First-principles data

Within SevenNet-l3i5 (machine-learned potential), P at the O position in tetragonal SrCu2O2 [I41/amd] (1 in 20) is found to have a substitutional energy of 3.42 eV.

Within PBEsol, Pb substituting for In (site 2 of 2) in In3AlAs2Sb2 [Amm2] (1 in 12) is found to have a substitutional energy of 0.91 eV.

Within PET-MAD-S 1.6 (machine-learned potential), Al at the Zn position in orthorhombic CdHgZn2Te4 [Pmm2] (1 in 8) is found to have a substitutional energy of 0.08 eV.

Within MACE-MPA-0 (machine-learned potential), N at the P position (next to 4 Ga) in rhombohedral In2Ga4P5As [R3] (1 in 10) is found to have a substitutional energy of 1.49 eV.

Within r2SCAN, Re at the Mn position in monoclinic Y3Mn2Ni7 [C2/m] (1 in 6) (remark: doubtful) is found to have a substitutional energy of 0.94 eV.

Au at the Zr position in m-zirconia (1 in 8) was studied in HSE06, where its substitutional energy equals 13.32 eV.

Within PET-OMAD-S (machine-learned potential), Br substituting for Ru in FeSi-type RuSi [P213] (1 in 16) is found to have a substitutional energy of 4.55 eV.

Pb at the In position in cubic Pd7In [Fm-3m] (1 in 4) was studied in LDA, where its substitutional energy equals 0.69 eV.